{"formula": "gas-phase insertion pathway from InF3 + SiH2 to In(SiH2F)F2", "xc": "r²SCAN-D4//ωB97X-D3(BJ)", "reaction enthalpy at 298 K [kJ/mol]": -379.5}
{"formula": "the gas-phase reaction Ru(EtCp)(dmpd) + C6H5OH → Ru(OC6H5)(dmpd) + EtCpH", "case": "second reactant: a molecular model of a phenolic hydroxyl; surface modeled: an oxidised carbon mask, or a resist; EtCpH: 1-ethylcyclopentadiene, dmpd: 2,4-dimethylpentadienyl", "xc": "PW6B95-D3(BJ)//ωB97X-D3(BJ)", "remark": "not checked against measurements", "reaction enthalpy at 298 K [kJ/mol]": 198.6}
{"formula": "gas-phase addition reaction of WOCl4 with H2 giving WH(OH)Cl4", "xc": "PBE0-D3(BJ)//ωB97X-D3(BJ)", "remark": "not checked against measurements", "reaction enthalpy at 298 K [kJ/mol]": 73.8}
{"formula": "the gas-phase reaction Al(CH3)ClF → AlCl + CH3F", "xc": "ωB97M-V//PBE0-D3(BJ)", "remark": "not checked against measurements", "reaction enthalpy at 298 K [kJ/mol]": 331.6}
{"formula": "gas-phase reaction HfCp2Me2 + HF → HfCp2MeF + CH4", "xc": "ωB97M-V//PBE0-D3(BJ)", "reaction enthalpy at 298 K [kJ/mol]": -212.1, "Gibbs energy of reaction at 298 K and 1 bar [kJ/mol]": -212, "Gibbs energy of reaction at 500 K and 1 bar [kJ/mol]": -212, "Gibbs energy of reaction at 700 K and 1 bar [kJ/mol]": -210}
{"formula": "gas-phase reaction Pt(MeCp)(CH3)3 → Pt(MeCp)(CH2)(CH3) + CH4", "xc": "rev-vdW-DF2//PBE0-D3(BJ)", "remark": "not checked against measurements", "reaction enthalpy at 298 K [kJ/mol]": 72.9}
{"formula": "the gas-phase protolysis NbBr5 + HCl → NbBr4Cl + HBr", "xc": "r²SCAN-D4//ωB97X-D3(BJ)", "remark": "the same calculation in ωB97M-V missed its lab check on transition metals' reaction enthalpies", "reaction enthalpy at 298 K [kJ/mol]": -1.5}
{"formula": "gas-phase reaction SiH3N(C(CH3)(NCH(CH3)2))(CH(CH3)2) → SiH3N(C(CH3)(NCHCH3))(CH(CH3)2) + CH3", "xc": "ωB97M-V//PBE0-D3(BJ)", "remark": "not checked against measurements", "reaction enthalpy at 298 K [kJ/mol]": 318.1}